Computed values

PET-OMAD-S (machine-learned potential) predicts that rhombohedral AlGaPdLa in R3m (remark: without LO-TO splitting) has an ω_max(Γ) of 290 cm-1.
SevenNet-0 (machine-learned potential) gives monoclinic Al₄Mg₂Sr₃ in C2/m a bulk modulus B of 33 GPa.
PBEsol predicts that a Si_B center (site 1 of 2) in triclinic Fe₂B₂O₅ in P1̄ (substitution level 1/8) has a near-Fermi-level density of states (DOS, window half-width ≈ 0.4 eV) of 0.157 states/eV per atom, a degree of spin polarisation around EF of -99.78 %, a net μ_spin per cell of 31 μ_B and a maximum local spin moment of 3.421 μ_B.
r2SCAN+SOC gives a neutral Ar interstitial in Ba5InGa2 in I4/mcm (32-atom cell) a near-Fermi-level density of states (DOS, window half-width ≈ 0.4 eV) of 0.953 states/eV per atom.
r2SCAN gives Ca substituting for Sn in NiAs-type IrSn in P63/mmc (6.25% Ca) a near-Fermi-level density of states (DOS, window half-width ≈ 0.4 eV) of 0.417 states/eV per atom.
optB88-vdW gives a neutral Al vacancy (next to 5 Ni and 3 Ru) in RuNi2Al3 in P-3m1 (36-atom cell) a near-Fermi-level density of states (DOS, window half-width ≈ 0.4 eV) of 0.491 states/eV per atom.
LDA predicts that Co2PdNi6 in C2/m has a near-Fermi-level density of states (DOS, window half-width ≈ 0.2 eV) of 1.256 states/eV per atom, a degree of spin polarisation around EF of -73.16 % and a maximum local spin moment of 1.670 μ_B.
HSE06 predicts that triclinic InAuTe₄ in P1̄ (remark: doubtful) has a calculated electronic band gap of 0.00 eV.
HSE06 gives a Te_Se center in tetragonal Bi₂O₂Se in I4/mmm (Te doping level: 7.69%) a lattice parameter a of 3.884 Å, a c of 12.28 Å, a ⟨d⟩ from the doped site to its 20 NNs of 3.570 Å and a ΔV/V (per-atom volumes) of 0.766 %.
r2SCAN predicts that a neutral V vacancy (next to 4 Ta and 4 V) in TaV2Ru in F-43m (32-atom cell) has a mean outward displacement of first-shell atoms from the defect site of -0.049 Å and a largest atomic shift in the host crystal of 0.110 Å.
r2SCAN gives monoclinic Al₇GeC₄O₄ in C2/m (distant dopant pair) (remark: doubtful) a pair interaction energy (negative = attractive) of -1.188 eV.
SevenNet-l3i5 (machine-learned potential) predicts that a Sb_Se center in cubic Zn₃MgSe₄ in P4̄3m (substitution level 1/16) has an energy of substitution of 2.12 eV.
r2SCAN predicts that the (001) monoclinic Co₃Hf₂Si₄ surface in P2₁/c (t_film = 4.8 Å) has a specific surface energy of 2.36 J m⁻².
r2SCAN+rVV10 gives the (110) tetragonal PdCo₄Sc₅ surface in P4/mmm (t_film = 6.5 Å) a specific surface energy of 2.04 J m⁻².
r2SCAN gives a neutral V_Ni center (3-fold site) in monoclinic Ni₃NbTi₄Ge₄ in Pm (24-atom simulation cell, with respect to the elemental phases) a formation energy of 1.79 eV.
HSE06 gives a neutral Al vacancy (next to 4 As) in Al3PAs2 in I-4m2 (30-atom cell) a calculated widest band gap in the vicinity of the Fermi level of 1.018 eV, a calculated E_LUMO − E_HOMO of 0.581 eV, a net μ_spin per cell of 3 μ_B and a maximum local spin moment of 0.292 μ_B.